transition-state theory on ωB97M-V//r2SCAN+rVV10 run on hydroxylated (101) surface of α-cristobalite SiO₂, 4.9 OH nm⁻², all single silanols, reaction Sn-O-H* + HfCl4 → Sn-O-HfCl3* + HCl (next cycle's ligand exchange; following O-H* + SnCl4 → O-SnCl3* + HCl and then O-SnCl3* + H2O → O-SnCl2(OH)* + HCl and then O-SnCl2(OH)* + H2O → O-SnCl(OH)2* + HCl and then O-SnCl(OH)2* + H2O → O-Sn(OH)3* + HCl; the grafted Sn is bonded to one O and one OH of the surface), lateral cell area of 1.63 nm² (remark: r2SCAN+rVV10 missed its lab check on barriers; a lower path may exist; the products lie above the transition state; the starting surface has a lower form) finished: log10 of the rate constant of crossing the barrier in s⁻¹ (from the adsorbed state, 100 °C) = 0.4, log10 of the rate constant of crossing the barrier in s⁻¹ (from the adsorbed state, 200 °C) = 3.1